First-principles data

Ho2AlS (R-3m) by r2SCAN+rVV10 (remark: 4f moments left out) => total magnetic moment per atom 0.00 Bohr magnetons per atom
Cu2CdSnSe3S (Cm) by r2SCAN+rVV10 => total magnetic moment per atom 0.00 Bohr magnetons per atom
NaBa3N (P63/mmc) by DFT-r2SCAN (remark: the magnetic order is undecided) => total magnetic moment per atom 0.09 Bohr magnetons per atom
NaLaNb4O12 (I4/mmm) by r2SCAN+rVV10 => total magnetic moment per atom 0.00 Bohr magnetons per atom
perovskite TlMnF3 by DFT-r2SCAN => total magnetic moment per atom 0.00 Bohr magnetons per atom
Au2TeSe2 (C2/m) by r2SCAN+rVV10 => total magnetic moment per atom 0.00 Bohr magnetons per atom
NaPbF3 (R3c) by DFT-r2SCAN => total magnetic moment per atom 0.00 Bohr magnetons per atom
Zr3In (Pm-3m) by r2SCAN+rVV10 => total magnetic moment per atom 0.00 Bohr magnetons per atom
GeS2 (P63mc) by optB86b-vdW => total magnetic moment per atom 0.00 Bohr magnetons per atom
TiAuGa2 (P4/mmm) by DFT-r2SCAN => total magnetic moment per atom 0.00 Bohr magnetons per atom
Y3NiZn3Ge2 (P-62m) by DFT-r2SCAN => total magnetic moment per atom 0.00 Bohr magnetons per atom
Ba8In8O19 (Cm) by DFT-HSE06 => total magnetic moment per atom 0.00 Bohr magnetons per atom
HfCuSi (Pnma) by DFT-r2SCAN => total magnetic moment per atom 0.00 Bohr magnetons per atom
A15 Nb3Sb by DFT-r2SCAN => total magnetic moment per atom 0.00 Bohr magnetons per atom
MnRhZn6 (P4/mmm) by DFT-r2SCAN => total magnetic moment per atom 0.00 Bohr magnetons per atom
AgAlTeS (Cc) by r2SCANh => total magnetic moment per atom 0.00 Bohr magnetons per atom
Zn2HfO4 (C2/m) by r2SCAN0 => total magnetic moment per atom 0.00 Bohr magnetons per atom
CsMgSbTe3 (Cmc21) by r2SCAN+rVV10 => total magnetic moment per atom 0.00 Bohr magnetons per atom
ZnSnN2 (P3m1) by DFT-r2SCAN => total magnetic moment per atom 0.00 Bohr magnetons per atom
VSCl (C2/m) by r2SCAN+rVV10 => total magnetic moment per atom 0.67 Bohr magnetons per atom
Nd2SBr2 (R-3m) by rev-vdW-DF2 (remark: 4f moments left out) => total magnetic moment per atom 0.00 Bohr magnetons per atom
Ca2Zn17 (R-3m) by DFT-r2SCAN => total magnetic moment per atom 0.00 Bohr magnetons per atom
NdYI3 (C2/m) by r2SCAN+rVV10 (remark: 4f moments left out) => total magnetic moment per atom 0.00 Bohr magnetons per atom
Na5Fe3As2O10 (P1) by r2SCAN+U => total magnetic moment per atom 0.00 Bohr magnetons per atom
NbW4 (C2/m) by DFT-r2SCAN => total magnetic moment per atom 0.00 Bohr magnetons per atom
Ti3PtN (R-3c) by DFT-r2SCAN => total magnetic moment per atom 0.00 Bohr magnetons per atom
Bi2(SeO3)3 (P21/c) by r2SCAN+rVV10 => total magnetic moment per atom 0.00 Bohr magnetons per atom
NbCu (Cmcm) by DFT-r2SCAN => total magnetic moment per atom 0.00 Bohr magnetons per atom
NaCu3TiSe4 (P-43m) by DFT-HSE06 => total magnetic moment per atom 0.00 Bohr magnetons per atom
Mg3SeS2 (P-3m1) by r2SCAN+rVV10 => total magnetic moment per atom 0.00 Bohr magnetons per atom
Er3RuC4 (Immm) by DFT-r2SCAN (remark: 4f moments left out) => total magnetic moment per atom 0.00 Bohr magnetons per atom
brownmillerite Sr2In2O5 (Ima2) by DFT-PBEsol => total magnetic moment per atom 0.00 Bohr magnetons per atom